Sr2BiCuTi2O9 (Cc) was studied in DFT-r2SCAN, where its magnetic moment per atom equals 0.00 μ_B/atom.